Computed values

Task: estimate the GGA-PBEsol result for the cubic CaTl3(111) surface [Pm-3m, No. 221] (film thickness 11.0 Å).
Answer: surface energy σ 0.50 J m⁻²